DFT results

## HfZr2TiO8 (Pm), neutral H interstitial, 24-atom cell
PBE results
remark: doubtful
maximum site-projected spin moment: 0.481 μB